Computed values

With DFT (LDA), we obtain for NiAs-type NiTe (P6₃/mmc) ((0001) in-plane biaxial strain of -0.5%) a lowest ω_opt(Γ) (< 0 if imaginary) of 110.0 cm⁻¹.
Calculations on Ga₄P₃Sb (Cm) with GFN1-xTB (tight binding) yield a lowest ω_opt(Γ) (< 0 if imaginary) of 41.18 cm⁻¹.
With DFT (PBE), we obtain for GaN (P6₃/mmc) a lowest ω_opt(Γ) (< 0 if imaginary) of -43.11 cm⁻¹ and an ε∞ (isotropic average) of 9.321. When GaN (P63mc) is measured, the electronic permittivity is 5.3.
Calculations on WNbAs₂P₂ (Cm) with PET-OMat-S (machine-learned potential) yield a lowest ω_opt(Γ) (< 0 if imaginary) of 136.0 cm⁻¹.
With DFT (PBEsol), we obtain for MoSi2-type Au2Al (I4/mmm) (at 16 GPa) a lowest ω_opt(Γ) (< 0 if imaginary) of 116.1 cm⁻¹.
Calculations on Al₂AsSb (R3m) ((0001) in-plane biaxial strain of +0.75%) with PBE+D3(BJ) yield a lowest ω_opt(Γ) (< 0 if imaginary) of 59.03 cm⁻¹.
With PBE+D3(BJ), we obtain for a two-dimensional (2D) nanosheet of SnS₂ (+0.75% in-plane biaxial strain) a lowest ω_opt(Γ) (< 0 if imaginary) of 192.6 cm⁻¹.
With EAM (force field), we obtain for Al₅Ag (C2/m) a lowest ω_opt(Γ) (< 0 if imaginary) of 78.30 cm⁻¹.
Calculations on RuTaO₄ (P2₁/c) with MACE-MPA-0 (machine-learned potential) yield a lowest ω_opt(Γ) (< 0 if imaginary) of -84.28 cm⁻¹.
Calculations on PbGeP₂ (I4̄2d) with PET-OMAD-S (machine-learned potential) yield a lowest ω_opt(Γ) (< 0 if imaginary) of 30.76 cm⁻¹.
Calculations on YMgKN₂ (P4̄m2) (1 GPa) with DFT (PBEsol) yield a lowest ω_opt(Γ) (< 0 if imaginary) of 51.64 cm⁻¹, an ε∞ (isotropic average) of 4.886 and a directionally averaged long-wavelength refractive index of 2.210.
With MACE-MPA-0 (machine-learned potential), we obtain for In₈NiCuMn₂ (P422) a lowest ω_opt(Γ) (< 0 if imaginary) of 41.27 cm⁻¹.
Calculations on AlYN₂ (P3̄m1) with PET-OMat-S (machine-learned potential) yield a lowest ω_opt(Γ) (< 0 if imaginary) of 76.92 cm⁻¹.
Calculations on GaPbCu₆ (Pmm2) with SevenNet-l3i5 (machine-learned potential) yield a lowest ω_opt(Γ) (< 0 if imaginary) of 52.52 cm⁻¹.
Calculations on TiPbO₃ (Amm2) ((001) in-plane biaxial strain of -0.75%) with DFT (PBE) yield a lowest ω_opt(Γ) (< 0 if imaginary) of 72.42 cm⁻¹.
With MACE-MPA-0 (machine-learned potential), we obtain for SnTiZn₂O₆ (C2/m) a lowest ω_opt(Γ) (< 0 if imaginary) of -202.8 cm⁻¹.
Calculations on MoWSe₂Te₂ (P3m1) with optB88-vdW yield a lowest ω_opt(Γ) (< 0 if imaginary) of 19.54 cm⁻¹.
With PET-OMat-S+D3(BJ) (machine-learned potential), we obtain for a two-dimensional (2D) nanosheet of HfTe₂ a lowest ω_opt(Γ) (< 0 if imaginary) of 73.77 cm⁻¹.
With rigid-ion Morse (force field), we obtain for rutile SnO₂ (+2% uniaxial strain parallel to [001]) a lowest ω_opt(Γ) (< 0 if imaginary) of 170.6 cm⁻¹.
With DFT (PBEsol), we obtain for 2H-SiC (P63mc) (+2% biaxial strain in the (11-20) plane) a lowest ω_opt(Γ) (< 0 if imaginary) of 251.5 cm⁻¹.
Calculations on Ag₅PS₄I₂ (Amm2) with PET-OMat-S (machine-learned potential) yield a lowest ω_opt(Γ) (< 0 if imaginary) of 10.01 cm⁻¹.
With PET-MAD-S 1.6 (machine-learned potential), we obtain for GeHf₂N₄ (I4̄2d) a lowest ω_opt(Γ) (< 0 if imaginary) of 88.72 cm⁻¹.
With rigid-ion Morse (force field), we obtain for Ba2ZrTiO6 (Fm-3m) (+2% biaxial strain in the (001) plane) a lowest ω_opt(Γ) (< 0 if imaginary) of 114.4 cm⁻¹.
Calculations on zinc-blende SnSi ((111) in-plane biaxial strain of -1.5%) with PET-MAD-S 1.6+D3(BJ) (machine-learned potential) yield a lowest ω_opt(Γ) (< 0 if imaginary) of 350.4 cm⁻¹.